Calculated properties

Ba2PrWO6 (space group C2/m) was studied in r2SCAN+U, where its net non-4f magnetic moment equals 0.00 μB per formula unit.